Task: estimate the optB88-vdW//rev-vdW-DF2 result for the reaction CH3OH* → CH2OH* + H* on Ru(0001) precovered with 5.9 O per nm² (1.02 nm² cell) (remark: the same calculation in rev-vdW-DF2 missed its lab check on clean surfaces' barriers; the barrier may be too high, as the path starts above the reactants' lowest state).
Answer: barrier height from the adsorbed reactant to the transition state 1.17 eV, transition-state energy relative to the separately adsorbed products 0.54 eV and change in apparent activation energy relative to the clean surface, both measured from the gas phase 0.10 eV

Q: What does optB88-vdW//rev-vdW-DF2 give for the reaction CH2C(CH2)NCH* → CH2C(CH2)N* + CH* on Ni/Si-terminated NiSi(010) (axes b < a < c) (remark: the same calculation in rev-vdW-DF2 missed its lab check; the saddle has no imaginary mode on a rigid slab)?
A: The barrier height from the adsorbed reactant to the transition state is 1.09 eV.

Q: What does optB88-vdW//rev-vdW-DF2 give for the loss of one F atom from adsorbed CF3C(O)CC(CF3)O to the Rh(100) surface, leaving CF2C(O)CC(CF3)O* and F* (remark: the same calculation in rev-vdW-DF2 missed its lab check)?
A: The barrier height from the adsorbed reactant to the transition state is 0.95 eV.

Q: What does RPBE//rev-vdW-DF2 give for the reaction Si3H8* → SiH3SiH2SiH2* + H* on Si-terminated CoSi2(111) precovered with 1.8 PF3 per nm² (1.12 nm² of surface per periodic cell) (remark: the reactant is unbound in this method, so this means little)?
A: The barrier height from the adsorbed reactant to the transition state is 0.71 eV.